[PBEsol] RuHfPb₂O₆ in I4/m, (100) surface plane, thickness t = 5.6 Å: conduction band minimum below the vacuum level = 4.40 eV
[LDA] Ga₂PSb in P3m1, (112̄0) surface plane, thickness t = 10.2 Å: conduction band minimum below the vacuum level = 4.21 eV
[HSE06] LiTl2TiCl6 in P-3m1, (10-10) surface, 5.9 Å film: conduction band minimum below the vacuum level = 3.13 eV
[optB86b-vdW] lanthanum iodide in Cmcm, two-dimensional crystal, 3 ML: conduction band minimum below the vacuum level = 4.09 eV
[HSEsol] GaIn₃PAs₃ in Cm, (010) surface plane, thickness t = 6.3 Å: conduction band minimum below the vacuum level = 4.47 eV
[HISS] YCuS2 in P212121, (001) surface, 12.4 Å film: conduction band minimum below the vacuum level = 4.04 eV
[LDA] SrCa2O3 in P-3m1, (10-10) surface, 6.0 Å film: conduction band minimum below the vacuum level = 0.41 eV
[HSE12s] lanthanum fluorosulfide in P6̄m2, (112̄0) surface plane, thickness t = 8.2 Å: conduction band minimum below the vacuum level = 3.07 eV